Task: estimate the r²SCAN result for LaNi2Sn (space group Pnma).
Answer: imaginary part of the interband dielectric function at 3 eV 13 and imaginary part of the interband dielectric function at 5 eV 8.7

Q: What does r²SCAN give for monoclinic LaPtGe<sub>3</sub> (space group P2/m, No. 10)?
A: The imaginary part of the interband dielectric function at 3 eV is 15 and the imaginary part of the interband dielectric function at 5 eV is 9.4.

Q: What does r²SCAN give for tetragonal YZrCu<sub>2</sub> (space group P4/mmm, No. 123)?
A: The imaginary part of the interband dielectric function at 3 eV is 7.6 and the imaginary part of the interband dielectric function at 5 eV is 9.0.

Q: What does r²SCAN give for Y2Zn5Al3 (space group P-4m2)?
A: The imaginary part of the interband dielectric function at 0.5 eV is 54, the imaginary part of the interband dielectric function at 0.75 eV is 24, the imaginary part of the interband dielectric function at 1 eV is 19, the imaginary part of the interband dielectric function at 1.25 eV is 25, the imaginary part of the interband dielectric function at 1.5 eV is 32 and the imaginary part of the interband dielectric function at 2 eV is 23.

Q: What does r²SCAN give for cubic Sc<sub>4</sub>SeS<sub>3</sub> (space group Pm-3m, No. 221)?
A: The imaginary part of the interband dielectric function at 0.5 eV is 4.8, the imaginary part of the interband dielectric function at 0.75 eV is 2.1, the imaginary part of the interband dielectric function at 1 eV is 1.7, the imaginary part of the interband dielectric function at 1.25 eV is 1.5, the imaginary part of the interband dielectric function at 1.5 eV is 1.5 and the imaginary part of the interband dielectric function at 2 eV is 1.8.

Q: What does r²SCAN give for orthorhombic Bi<sub>2</sub>MgO<sub>5</sub> (space group Cmcm, No. 63)?
A: The imaginary part of the interband dielectric function at 0.5 eV is 7.2, the imaginary part of the interband dielectric function at 0.75 eV is 1.9, the imaginary part of the interband dielectric function at 1 eV is 0.62, the imaginary part of the interband dielectric function at 1.25 eV is 0.32, the imaginary part of the interband dielectric function at 1.5 eV is 0.14 and the imaginary part of the interband dielectric function at 2 eV is 0.02.

Q: What does r²SCAN give for CaRh6Sb4 (space group P-6m2)?
A: The imaginary part of the interband dielectric function at 0.5 eV is 35, the imaginary part of the interband dielectric function at 0.75 eV is 27, the imaginary part of the interband dielectric function at 1 eV is 25, the imaginary part of the interband dielectric function at 1.25 eV is 25, the imaginary part of the interband dielectric function at 1.5 eV is 24 and the imaginary part of the interband dielectric function at 2 eV is 20.

Q: What does r²SCAN give for LaHfNi2 (space group P4/mmm)?
A: The imaginary part of the interband dielectric function at 3 eV is 13 and the imaginary part of the interband dielectric function at 5 eV is 8.7.

Task: estimate the r²SCAN result for hexagonal Y<sub>3</sub>Ni<sub>2</sub>IrIn<sub>3</sub> (space group P-62m, No. 189).
Answer: imaginary part of the interband dielectric function at 0.5 eV 71, imaginary part of the interband dielectric function at 0.75 eV 47, imaginary part of the interband dielectric function at 1 eV 29, imaginary part of the interband dielectric function at 1.25 eV 21, imaginary part of the interband dielectric function at 1.5 eV 17 and imaginary part of the interband dielectric function at 2 eV 15

Task: estimate the r²SCAN result for cubic Ti<sub>6</sub>Sn<sub>2</sub>N (space group Fm-3m, No. 225).
Answer: imaginary part of the interband dielectric function at 0.5 eV 67, imaginary part of the interband dielectric function at 0.75 eV 47, imaginary part of the interband dielectric function at 1 eV 53, imaginary part of the interband dielectric function at 1.25 eV 28, imaginary part of the interband dielectric function at 1.5 eV 22 and imaginary part of the interband dielectric function at 2 eV 21

Task: estimate the r²SCAN result for orthorhombic Nb<sub>3</sub>WMo<sub>8</sub> (space group Immm, No. 71).
Answer: imaginary part of the interband dielectric function at 3 eV 23 and imaginary part of the interband dielectric function at 5 eV 21

Task: estimate the r²SCAN result for Pd6Au2Zn (space group C2/m).
Answer: imaginary part of the interband dielectric function at 3 eV 11 and imaginary part of the interband dielectric function at 5 eV 5.2

Task: estimate the r²SCAN result for tetragonal ZrPdCuSi<sub>2</sub> (space group I-4m2, No. 119).
Answer: imaginary part of the interband dielectric function at 3 eV 13 and imaginary part of the interband dielectric function at 5 eV 10

Task: estimate the r²SCAN result for CaAu4ZnGa2 (space group R-3m).
Answer: imaginary part of the interband dielectric function at 0.5 eV 65, imaginary part of the interband dielectric function at 0.75 eV 60, imaginary part of the interband dielectric function at 1 eV 40, imaginary part of the interband dielectric function at 1.25 eV 31, imaginary part of the interband dielectric function at 1.5 eV 22 and imaginary part of the interband dielectric function at 2 eV 17

Q: What does r²SCAN give for orthorhombic Y<sub>4</sub>InAlO (space group Cmcm, No. 63)?
A: The imaginary part of the interband dielectric function at 3 eV is 7.4 and the imaginary part of the interband dielectric function at 5 eV is 6.3.

Task: estimate the r²SCAN result for tetragonal Sc<sub>3</sub>Pd<sub>2</sub>Ga (space group P4/mmm, No. 123).
Answer: imaginary part of the interband dielectric function at 3 eV 7.3 and imaginary part of the interband dielectric function at 5 eV 13